Computed values

At the rev-vdW-DF2 level, MoH2Cp2 adsorbed on Mo(110) precovered with 11.4 H per nm² (slab area 1.75 × 10⁻¹⁴ cm² per cell) (remark: an adsorbed state may be short-lived) shows a shortest bond from adsorbate Mo to surface Mo of 2.60 Å, a shortest bond from adsorbate C to surface Mo of 2.16 Å, a shortest bond from adsorbate H to surface Mo of 1.92 Å, a longest Mo-C bond length within the adsorbate of 2.52 Å, a longest C-C bond length within the adsorbate of 1.51 Å and a longest Mo-H bond length within the adsorbate of 1.85 Å.